Simulation summary

ZnMnTe2 (P-4m2) by r2SCAN -> site magnetic moment (max.) 4.34 μ_B, saturation magnetization 0.00 T, min(E_non-FM) − EFM -71 meV per magnetic atom
GdBi3O6 (P2/c) by r²SCAN+rVV10 -> E_form -1.9 eV per atom
Pb2HgO2Cl2 (C2/m) by HSE06 -> theoretical Eg 3.6 eV
Tl2CoI4 (P21/m) by r²SCAN+U+rVV10 -> spin polarisation of the current along its most favourable direction 0.0 %, maximum altermagnetic spin splitting 0.00 eV, mean altermagnetic spin-splitting energy ⟨ΔE⟩ 0.000 eV
CsCdAs (P63/mmc) by r²SCAN+rVV10 -> V/N 34 A^3/atom
Ba2LaVO6 (Cmc21) by PBE -> magnetic moment 0.0 μB per atom
AlSe (R3m) by HSE06 -> theoretical Eg 1.9 eV
Mn5Si3-type Zr5Si3 (P63/mcm) by PBE -> magnetic moment 0.0 μB per atom